According to transition-state theory on ωB97M-V//r2SCAN+rVV10, the reaction O-H* + BuCN → O-(BuCN·H)* (BuCN = pentanenitrile) on a-SiO₂ slab with 4.1 surface OH per nm² (1.45 nm² surface unit cell, gas-phase pressure of 10 Pa) (remark: r2SCAN+rVV10 missed its lab check on sticking probabilities; a lower path may exist; one patch of a glass that a learned potential made; the slab has a lower form) has an Arrhenius activation energy of the reaction from the adsorbed state at 250 °C of 2.03 eV, a log k (base 10, k in s⁻¹) for the surface reaction from the adsorbed state at 250 °C of -6.8, a log10 of the back-reaction rate constant in s⁻¹ at 250 °C of 2.5 and a log10 of forward reaction events per site per second at 250 °C, disregarding the reverse reaction of -9.6.